Computed values

Boltzmann transport at a constant relaxation time (r2SCAN's bands fitted to HSE06's, with spin-orbit coupling) run on stannite Cu2ZnSiS4 (space group I-42m), temperature: 600, bands: hse06, doping: 21 finished: maximum n-type power factor at 600 K (τ = 10 fs) = 5.6 μW/(cm K²), best-axis power factor S²σ at optimal electron doping at 600 K for a relaxation time of 10 fs = 6.1 μW/(cm K²), peak σS² along the most favorable axis relative to σS² along the least favorable axis at equal n-type doping (600 K) = 1.3, thermopower at 600 K for hole doping of 10²¹ cm⁻³ within the constant scattering time approximation = 157 μV K⁻¹, m*_cond (p = 10²¹ cm⁻³, T = 600 K) = 1.41 m₀, p-type Fermi surface complexity factor Nv*K* (10²¹ cm⁻³, 600 K) = 3.5
Boltzmann transport at a constant relaxation time (r2SCAN's bands fitted to HSE06's, with spin-orbit coupling) run on CsTl3Br4 (cesium thallium bromide) (space group Pm-3m), temperature: 600, bands: hse06, doping: 21 finished: maximum n-type power factor at 600 K (τ = 10 fs) = 12.3 μW/(cm K²), best-axis power factor S²σ at optimal electron doping at 600 K for a relaxation time of 10 fs = 12.3 μW/(cm K²), peak σS² along the most favorable axis relative to σS² along the least favorable axis at equal n-type doping (600 K) = 1.0, thermopower at 600 K for hole doping of 10²¹ cm⁻³ within the constant scattering time approximation = 78 μV K⁻¹, m*_cond (p = 10²¹ cm⁻³, T = 600 K) = 0.70 m₀, p-type Fermi surface complexity factor Nv*K* (10²¹ cm⁻³, 600 K) = 2.7
Boltzmann transport at a constant relaxation time (r2SCAN's bands fitted to HSE06's, with spin-orbit coupling) run on Ag3PSe4 (space group C2), temperature: 600, bands: hse06, doping: 21 finished: maximum n-type power factor at 600 K (τ = 10 fs) = 5.2 μW/(cm K²), best-axis power factor S²σ at optimal electron doping at 600 K for a relaxation time of 10 fs = 21.2 μW/(cm K²), peak σS² along the most favorable axis relative to σS² along the least favorable axis at equal n-type doping (600 K) = 2.1, thermopower at 600 K for hole doping of 10²¹ cm⁻³ within the constant scattering time approximation = 159 μV K⁻¹, m*_cond (p = 10²¹ cm⁻³, T = 600 K) = 1.68 m₀, p-type Fermi surface complexity factor Nv*K* (10²¹ cm⁻³, 600 K) = 2.8
Boltzmann transport at a constant relaxation time (r2SCAN's bands fitted to HSE06's, with spin-orbit coupling) run on β-Li3N, temperature: 600, bands: hse06, doping: 21 finished: maximum n-type power factor at 600 K (τ = 10 fs) = 14.0 μW/(cm K²), best-axis power factor S²σ at optimal electron doping at 600 K for a relaxation time of 10 fs = 18.1 μW/(cm K²), peak σS² along the most favorable axis relative to σS² along the least favorable axis at equal n-type doping (600 K) = 1.5, thermopower at 600 K for hole doping of 10²¹ cm⁻³ within the constant scattering time approximation = 144 μV K⁻¹, m*_cond (p = 10²¹ cm⁻³, T = 600 K) = 1.66 m₀, p-type Fermi surface complexity factor Nv*K* (10²¹ cm⁻³, 600 K) = 2.3